Calculated properties

(101) face of alpha-cristobalite SiO2 carrying 4.9 hydroxyls per square nanometre as single silanols, C atom (in C13H17Hf; bonded to 3 H and C; one of 2 alike) of the adsorbed product of the step O-H* + Hf(MeCp)2Me(OMe) → O-Hf(MeCp)2Me* + MeOH, coverage = 0.61/nm2
functional: r2SCAN ΔSCF on r2SCAN+rVV10 geometries
remark: not checked against measurements; the product may have lower forms
core-level C 1s binding-energy shift (relative to C bonded to 3 H and C in gaseous Hf(MeCp)2Me(OMe)): -0.32 eV
initial-state part of the C 1s shift (relative to C bonded to 3 H and C in gaseous Hf(MeCp)2Me(OMe)): 0.40 eV

surface-hydroxylated m-ZrO2(001) (7.5 OH_br/nm²), C atom (in C9H24N3Zr; bonded to 3 H and N; one of 3 alike) of the adsorbed product of the step O-H* + Zr(NEtMe)4 → O-Zr(NEtMe)3* + HNEtMe, coverage = 0.93/nm2
functional: PBEsol ΔSCF on r2SCAN+rVV10 geometries
remark: not checked against measurements; the product may have lower forms
ΔE_B C 1s relative to Zr(NEtMe)4 in the gas phase, C with 3 H and N neighbours, averaged over 4 atoms: -0.64 eV

Si0.5Ge0.5(100)(2×1) surface with one hydrogen atom bonded to each end of every dimer, C atom (in C4H10AlO; bonded to 3 H and C; one of 2 alike) of the adsorbed product of the step Si-H* + AlMe2(OiPr) → Si-AlMe(OiPr)* + CH4, coverage = 0.82/nm2
functional: r2SCAN ΔSCF on r2SCAN+rVV10 geometries
remark: not checked against measurements; one random arrangement of the alloy; the product may have lower forms
C 1s XPS chemical shift vs. C bonded to 3 H and one C in gaseous Me2Al(OiPr): -1.02 eV
initial-state part of the C 1s shift (relative to C bonded to 3 H and C in gaseous AlMe2(OiPr)): 0.17 eV
C 1s final-state (relaxation) shift relative to C bonded to 3 H and C in gas-phase DMAI: -1.19 eV

clean (11-20) surface of the 4H polytype of SiC, C atom (bonded to 2 H, O and C) of intact adsorbed EtOH, coverage = 0.93/nm2
functional: HSE06 ΔSCF on r2SCAN+rVV10 geometries
remark: not checked against measurements; at best metastable, as a reacted form is lower; less sure, as electrons probably drifted into a level that the hole pulls down
C 1s binding energy shift relative to the C bonded to 2 H, O and C in ethanol vapor: -0.04 eV

bare monoclinic-phase HfO2 (-111) substrate, C atom (bonded to 2 C and 2 Co) of intact adsorbed dicobalt hexacarbonyl tert-butylacetylene, coverage = 0.76/nm2
functional: r2SCAN ΔSCF on r2SCAN+rVV10 geometries
remark: not checked against measurements; at best metastable, as a reacted form is lower; less sure, as electrons probably drifted into a level that the hole pulls down
core-level C 1s binding-energy shift (relative to C bonded to 2 C and 2 Co in gaseous CCTBA): -1.17 eV
final-state (screening) part of the C 1s shift (relative to C bonded to 2 C and 2 Co in gaseous CCTBA): -0.89 eV

hydroxylated anatase TiO2(001), with 4.7 terminal OH per nm², C atom (in C9H21O6Ti; bonded to 3 H and C; one of 6 alike) of the adsorbed product of the step O-Ti(OiPr)3* + O3 → O-Ti(OiPr)2(OCMe2-OOOH)* (earlier: Ti(OiPr)4 binds at O-H and loses OiPr as iPrOH), coverage 0.78 per nm²
functional: PBEsol ΔSCF on r2SCAN+rVV10 geometries
remark: not checked against measurements; the real surface's full reconstruction is left out; the product may have lower forms
core-level C 1s binding-energy shift (relative to C bonded to 3 H and C in gaseous Ti(OiPr)4): -0.20 eV

clean (10-10)-oriented GaN surface, C atom (in C2H7Si; bonded to 3 H and Si; one of 2 alike) of reacted SiHMe3 (split into C2H7Si (on N) and CH3 (on Ga)), coverage = 1.01/nm2
functional: r2SCAN ΔSCF on r2SCAN+rVV10 geometries
remark: not checked against measurements; other products may be lower
core-level C 1s binding-energy shift (relative to C bonded to 3 H and Si in gaseous SiHMe3): -0.64 eV
initial-state part of the C 1s shift (relative to C bonded to 3 H and Si in gaseous SiHMe3): 0.80 eV
final-state (screening) part of the C 1s shift (relative to C bonded to 3 H and Si in gaseous SiHMe3): -1.44 eV

Ge(100)-(2×1), with one H on each dimer atom, C atom (in C9H17N2Zr; bonded to 3 H and N; one of 4 alike) of the adsorbed product of the step Ge-H* + ZrCp(NMe2)3 → Ge-Zr(C5H5)(NMe2)2* + HNMe2, coverage 0.78 per nm²
functional: PBEsol ΔSCF on r2SCAN+rVV10 geometries
remark: not checked against measurements; the product may have lower forms
XPS chemical shift of C 1s relative to carbon bonded to 3 H and N in gaseous cyclopentadienyl tris(dimethylamino)zirconium: -0.36 eV

clean Ru(0001), C atom (bonded to 3 H and C) of intact adsorbed Pt(MeCp)Me3, coverage = 0.99/nm2
functional: RPBE ΔSCF on r2SCAN+rVV10 geometries
remark: not checked against measurements; partly dissociated, with a bond stretched by over 18%; at best metastable, as a reacted form is lower
core-level C 1s binding-energy shift (relative to C bonded to 3 H and C in gaseous Pt(MeCp)Me3, after adding the adsorbate-free surface's work function): -1.22 eV

bare Mo(110), C atom (bonded to H and 2 C, and to 2 Mo of the surface; C-C 1.52 Å, C-surface Mo 2.36 to 2.41 Å) of intact adsorbed CoCp2, coverage 0.89 per nm²
functional: r2SCAN ΔSCF on r2SCAN+rVV10 geometries
remark: not checked against measurements; partly dissociated, with a bond stretched by over 18%
XPS chemical shift of C 1s vs. C bonded to 4 H in CH4(g) (adsorbate-free surface work function added): -1.81 eV
carbon 1s chemical shift (initial-state part, relative to carbon bonded to 4 H in CH4 vapour, after adding the work function of the surface without adsorbates): 2.55 eV
final-state (FS) term of the C 1s CLS (ref. C bound to 4 H in CH4 gas, adsorbate-free surface WF added): -4.36 eV

hydroxylated α-Al2O3(0001), with 5.1 terminal OH and 5.1 bridging OH per nm², C atom (in C9H17N2Zr; bonded to H, 2 C and Zr; one of 5 alike) of the adsorbed product of the step O-H* + ZrCp(NMe2)3 → O-Zr(C5H5)(NMe2)2* + HNMe2, coverage 0.73 per nm²
functional: HSE06 ΔSCF on r2SCAN+rVV10 geometries
remark: not checked against measurements; the product may have lower forms
C 1s binding energy shift with respect to C bonded to H, 2 C and Zr in the free CpZr(NMe2)3 molecule: 0.80 eV

Ir(111)-(2×2) with 0.25 ML of O in fcc sites, C atom (bonded to 3 H and N; C-N 1.45 Å) of intact adsorbed AlH3(NMe3), coverage = 0.98/nm2
functional: PBEsol ΔSCF on r2SCAN+rVV10 geometries
remark: not checked against measurements; at best metastable, as a reacted form is lower
core-level C 1s binding-energy shift (relative to C bonded to 3 H and N in gaseous AlH3(NMe3), after adding the adsorbate-free surface's work function): -2.04 eV

SiO2/4H-SiC structure with polar interfaces, C atom (bonded to 1 C at 1.66 Å and 3 Si at 1.91 to 1.94 Å; bonded to the added C; 6.4 Å into the 4H-SiC from the interface at the Si face (0001) of 4H-SiC) at C on Si's site (charge 0; 5.8 Å into the 4H-SiC from the interface at the Si face (0001) of 4H-SiC) in a stack
functional: PBEsol ΔSCF on HSE06 geometries
remark: atoms' shifts narrowly missed their lab check; one small model of the interface
E_B(C 1s, with defect) − E_B(C 1s, same atom without defect): 0.63 eV
initial-state C 1s binding energy shift relative to the same atom in the defect-free structure: 0.74 eV
contribution of final-state screening to the carbon 1s XPS shift compared with the same atom without the defect: -0.11 eV

clean W(110), C atom (bonded to 3 H and N; one of 4 alike) of intact adsorbed Hf(NEtMe)4, coverage = 0.67/nm2
functional: RPBE ΔSCF on r2SCAN+rVV10 geometries
remark: not checked against measurements
core-level C 1s binding-energy shift (relative to C bonded to 3 H and N in gaseous Hf(NEtMe)4, a mean over 4 such atoms, after adding the adsorbate-free surface's work function): -0.60 eV

bare AlN(10-10), C atom (in C6H18HfN3; bonded to 3 H and N; C-N 1.46 Å) of the adsorbed product of the step Hf(NMe2)4 → Hf(NMe2)3* + NMe2*, coverage 1.08 per nm²
functional: r2SCAN ΔSCF on r2SCAN+rVV10 geometries
remark: not checked against measurements; the product may have lower forms
core-level C 1s binding-energy shift relative to C bonded to 3 H and N in gaseous Hf(NMe2)4, a mean over 8 such atoms: -0.58 eV
initial state contribution to the C 1s XPS shift relative to C bonded to 3 H and N in Hf(NMe2)4 vapour, mean of 8 such atoms: 0.61 eV
ΔE_FS(C 1s) vs. ⟨C(3 H, N)⟩ over 8 atoms in Hf(NMe2)4(g): -1.19 eV

clean Cu(111), C atom (bonded to 3 H and O; one of 4 alike) of intact adsorbed Sn(OMe)4, coverage = 1.14/nm2
functional: r2SCAN ΔSCF on r2SCAN+rVV10 geometries
remark: not checked against measurements; partly dissociated, with a bond stretched by over 18%; the hole is probably overscreened in this small cell; a charge-transfer final state, so the main line may lie higher
core-level C 1s binding-energy shift (relative to C bonded to 3 H and O in gaseous Sn(OMe)4, after adding the adsorbate-free surface's work function): -0.94 eV
final-state (screening) part of the C 1s shift (relative to C bonded to 3 H and O in gaseous Sn(OMe)4, after adding the adsorbate-free surface's work function): -1.44 eV

bare Pd(111), C atom (bonded to H, 2 C and Ru; C-C 1.44 to 1.48 Å, C-Ru 2.14 Å; one of 2 alike) of intact adsorbed Ru(EtCp)2, coverage 0.95 per nm²
functional: RPBE ΔSCF on r2SCAN+rVV10 geometries
remark: not checked against measurements; partly dissociated, with a bond stretched by over 18%
core-level C 1s binding-energy shift (relative to C bonded to H, 2 C and Ru in gaseous Ru(EtCp)2, a mean over 2 such atoms, after adding the adsorbate-free surface's work function): -0.72 eV

clean (111)-oriented Cu2O surface, C atom (in C3H7Cl2Si; bonded to 2 H, C and Si) of reacted Si(nPr)Cl3 (split into C3H7Cl2Si (on Cu and O) and Cl (on Cu)), coverage = 0.81/nm2
functional: HSE06 ΔSCF on r2SCAN+rVV10 geometries
remark: not checked against measurements; another termination may be more stable; the surface is metastable, as it has a lower form; includes a rearrangement of the slab; other products may be lower
core-level C 1s binding-energy shift (relative to C bonded to 2 H, C and Si in gaseous Si(nPr)Cl3): -0.58 eV

bare β-Si3N4(10-10), C atom (in C6H17HfN3; bonded to 3 H and N; 4.6 Å above the adsorbate-free surface's top heavy atom; one of 3 alike) of reacted Hf(NMe2)4 (split into C6H17HfN3 (on N and Si), H (on N) and C2H6N (on Si)), coverage 0.76 per nm²
functional: HSE06 ΔSCF on r2SCAN+rVV10 geometries
remark: not checked against measurements; other products may be lower
core-level C 1s binding-energy shift relative to C bonded to 3 H and N in gaseous Hf(NMe2)4, a mean over 8 such atoms: 1.50 eV

bare Co(0001), C atom (bonded to 2 H, C and Ga; C-C 1.53 Å, C-Ga 2.05 Å; one of 2 alike) of intact adsorbed GaEt3, coverage 1.19 per nm²
functional: r2SCAN ΔSCF on r2SCAN+rVV10 geometries
remark: not checked against measurements; at best metastable, as a reacted form is lower
core-level C 1s binding-energy shift (relative to C bonded to 2 H, C and Ga in gaseous GaEt3, after adding the adsorbate-free surface's work function): -1.34 eV
initial-state part of the C 1s shift (relative to C bonded to 2 H, C and Ga in gaseous GaEt3, after adding the adsorbate-free surface's work function): 1.40 eV
final-state (screening) part of the C 1s shift (relative to C bonded to 2 H, C and Ga in gaseous GaEt3, after adding the adsorbate-free surface's work function): -2.74 eV

clean Al(111), C atom (bonded to H, 2 C and Co; one of 2 alike) of intact adsorbed CoCp(CO)2, coverage = 0.91/nm2
functional: RPBE ΔSCF on r2SCAN+rVV10 geometries
remark: not checked against measurements; partly dissociated, with a bond stretched by over 18%
core-level C 1s binding-energy shift (relative to C bonded to H, 2 C and Co in gaseous CoCp(CO)2, after adding the adsorbate-free surface's work function): -2.59 eV

NiSi(010) (clean surface, Pnma indexing, b = shortest axis), C atom (bonded to 2 H, N and C; C-N 1.49 Å, C-C 1.52 Å; one of 2 alike) of intact adsorbed SiH2(NEt2)2, coverage = 0.44/nm2
functional: r2SCAN ΔSCF on r2SCAN+rVV10 geometries
remark: not checked against measurements; the thin slab distorts; the surface is metastable, as it has a lower form
core-level C 1s binding-energy shift (relative to C bonded to 2 H, N and C in gaseous SiH2(NEt2)2, after adding the adsorbate-free surface's work function): -0.59 eV
initial-state part of the C 1s shift (relative to C bonded to 2 H, N and C in gaseous SiH2(NEt2)2, after adding the adsorbate-free surface's work function): 1.62 eV
final-state (screening) part of the C 1s shift (relative to C bonded to 2 H, N and C in gaseous SiH2(NEt2)2, after adding the adsorbate-free surface's work function): -2.21 eV

bare hexagonal La2O3(0001), C atom (bonded to 3 H and C; one of 2 alike) of intact adsorbed iPrOH, coverage 0.83 per nm²
functional: PBEsol ΔSCF on r2SCAN+rVV10 geometries
remark: not checked against measurements; a little less sure, as it converged slowly
C 1s XPS binding-energy shift relative to C bonded to 3 H and C in gaseous propan-2-ol, mean over 2 such atoms: -1.14 eV

clean Pt(111), C atom (bonded to 3 H and C; one of 2 alike) of intact adsorbed iPrOH, coverage = 0.94/nm2
functional: PBEsol ΔSCF on r2SCAN+rVV10 geometries
remark: not checked against measurements
core-level C 1s binding-energy shift (relative to C bonded to 3 H and C in gaseous iPrOH, a mean over 2 such atoms, after adding the adsorbate-free surface's work function): -0.82 eV

bare β-Ga2O3(010), C atom (in C4F5; bonded to F and C, and to O of the surface) of reacted hexafluorobutadiene (split into F (on Ga) and C4F5 (on Ga and O)), coverage 0.73 per nm²
functional: HSE06 ΔSCF on r2SCAN+rVV10 geometries
remark: not checked against measurements; the surface is metastable, as it has a lower form; other products may be lower; less sure, as electrons probably drifted into a level that the hole pulls down
ΔE_B(C 1s) relative to C coordinated by 2 F and one C in C4F6 gas: -0.44 eV

bare (111) slab of bixbyite-phase In2O3, C atom (bonded to 2 H, N and C; C-N 1.46 Å, C-C 1.53 Å; one of 3 alike) of intact adsorbed Hf(NEtMe)4, coverage = 0.56/nm2
functional: HSE06 ΔSCF on r2SCAN+rVV10 geometries
remark: not checked against measurements
C 1s binding energy shift relative to C bonded to 2 H, N and C in gas-phase Hf(NEtMe)4: -0.02 eV

clean (100)-oriented TiN surface, C atom (in C4H10AlO; bonded to 3 H and C; one of 2 alike) of the adsorbed product of the step AlMe2(OiPr) → AlMe(OiPr)* + Me*, coverage = 0.86/nm2
functional: RPBE ΔSCF on r2SCAN+rVV10 geometries
remark: not checked against measurements; the program warned about the relaxation's electronic state; the product may have lower forms; the hole is probably overscreened in this small cell; a charge-transfer final state, so the main line may lie higher
core-level C 1s binding-energy shift (relative to C bonded to 3 H and C in gaseous AlMe2(OiPr), after adding the adsorbate-free surface's work function): -1.39 eV

clean diamond C(100)(2×1), symmetric-dimer reconstruction, C atom (in C5H7O2; bonded to H and 2 C, and to C of the surface) of reacted acetylacetone (enol) (split into C5H7O2 (on C) and H (on C)), coverage = 0.99/nm2
functional: HSE06 ΔSCF on r2SCAN+rVV10 geometries
remark: not checked against measurements; other products may be lower
shift in carbon 1s binding energy from that of carbon bonded to hydrogen and 2 carbon atoms in acetylacetone vapour: 0.33 eV

clean (10-10) surface of wurtzite ZnO, C atom (in C2H3O2; bonded to 3 H and C) of reacted acetic acid (split into C2H3O2 (on Zn) and H (on O)), coverage = 0.75/nm2
functional: r2SCAN ΔSCF on r2SCAN+rVV10 geometries
remark: not checked against measurements; other products may be lower
ΔE_B(C 1s) relative to C coordinated by 3 H and one C in AcOH gas: -1.19 eV
initial-state C 1s CLS vs. C with 3 H and one C as nearest neighbors in AcOH vapor: -0.05 eV
core-hole screening contribution to the C 1s binding energy shift with respect to C bound to 3 H and another C in gaseous AcOH: -1.14 eV

TaN(100) (cubic, clean, distorted), C atom (bonded to 3 H and Ga, and to Ta of the surface; one of 2 alike) of intact adsorbed GaMe3, coverage = 0.65/nm2
functional: PBEsol ΔSCF on r2SCAN+rVV10 geometries
remark: not checked against measurements; the thin slab distorts; the surface is metastable, as it has a lower form; the slab is probably too thin, so it may be 0.4 eV off
ΔBE(C 1s) vs. C bonded to 3 H and Ga in GaMe3(g) (adsorbate-free surface work function added): -1.43 eV